Computed values

Cs1 F3 K2 (space group P-3m1)
functional: DFT (r2SCAN)
remark: doubtful
hole mass (harmonic mean over directions): 4.025 m_e

Cu1 Ga1 Y2 (space group Fm-3m)
functional: SCAN
energy of formation: -0.52 eV/atom

Al1 Mn1 Sn1 (space group Pnma), biaxially strained by +0.8% in the (001) plane
functional: DFT-PBEsol
volume: 15.3 Å³/atom

Mg4 Se3 Te1 (space group P-43m)
functional: DFT-PBEsol
static permittivity: 7.5

Mo1 Ti1 Zr1 (space group P3m1)
functional: hybrid DFT (HSE06)
bulk modulus: 143 GPa

F6 Na1 Os1 (space group R-3)
functional: hybrid DFT (HSE06)
energy of formation: -2.19 eV/atom

La7 Se12 Y1 (space group C2)
functional: PET-OMAD-S (machine-learned potential)
transverse speed of sound in a polycrystal: 1.535 km/s
elastic Debye temperature: 158.9 K

Fe1 Ge2 Pd1 Sr1 (space group F222)
functional: DFT (r2SCAN)
remark: doubtful
volume: 19.4 Å³/atom

Li1 O6 Sc1 Sn2 (space group R3), [0001] axis strained uniaxially by +1.2%
functional: hybrid DFT (HSE06)
calculated band gap: 4.34 eV

As1 P3 Zr8 (space group I4mm)
functional: DFT (r2SCAN)
density of states within about 0.4 eV of the Fermi level: 0.548 states/eV per atom
highest zone-centre vibration of the computed cell: 322.1 cm⁻¹
energy of mixing from Zr2As and Zr2P in the P4/nmm structure: 3.823 meV/atom

Ba1 O8 P2 Si1 (space group C2/m)
functional: hybrid DFT (HSE06)
calculated smallest direct gap: 7.462 eV

Hg3 Se1 Te3 Zn1 (space group Pm)
functional: DFT (LDA)
energy of formation: -0.16 eV/atom